r2SCAN meta-GGA predicts that B2BaNaO6Sc [R-3] has a density of 3.90 g/cm^3, a formation energy with respect to competing phases of -22 meV per atom and an atomisation energy per atom of 6.34 eV atom⁻¹. PBEsol gives Si: silicon with 1 As and 3 Si added, in charge state +2, structure 170059 an energy referenced to the starting point of -0.27 eV. r²SCAN energies of spin-polarised determinants gives a complex of NV⁻ and a pair of side-position Ge impurities in diamond at an applied strain of (−2, +2, +2)% an energy of the singlet state above the triplet of -0.062 eV. r2SCAN meta-GGA gives the (001) surface of K3W2Co4As6 [I-4m2] a vacuum work function of 1.25 eV.